Calculated properties

compound, system, theory, remark, result
5-layer stack of WS2 in AbA BcB CbC BcB CaC stacking, "bottom-up stacking notation, uppercase anions", r2SCAN+rVV10, not checked against measurements, absolute Γ-point VBM position (referenced to the vacuum above) -5.383 eV; contribution of layer 1 from the bottom to the valence band maximum 4 %; contribution of layer 2 from the bottom to the valence band maximum 22 %; contribution of layer 3 from the bottom to the valence band maximum 36 %; contribution of layer 4 from the bottom to the valence band maximum 29 %; contribution of layer 5 from the bottom to the valence band maximum 9 %
5-layer stack of BN in Ab Ca Ab Ca Ab stacking, "bottom-up stacking notation, uppercase anions", rev-vdW-DF2, not checked against measurements, valence-band maximum (VBM) vs. vacuum above the slab -5.945 eV; conduction band minimum relative to the top vacuum level -1.607 eV
bilayer of H-MoSTe (S-Mo-Te from the bottom) on WSe2 in AbA BcB stacking, "registry given bottom first, anions in caps, strained to a shared lattice constant a", rev-vdW-DF2, not checked against measurements, valence-band maximum (VBM) vs. vacuum above the slab -3.882 eV; conduction band minimum relative to the top vacuum level -3.525 eV
3-layer stack of MoSi2N4 in AbBcBbA CaAbAaC AcCbCcA stacking, "bottom-up stacking notation, uppercase anions", optB86b-vdW, not checked against measurements, valence-band maximum (VBM) vs. vacuum above the slab -5.478 eV; conduction band minimum relative to the top vacuum level -3.928 eV